BaGaF₅ (P2₁2₁2₁, #19); r2SCAN+rVV10; density 5.29 g/cm³; energy above competing phases -86 meV/atom; cohesive energy 4.96 eV/atom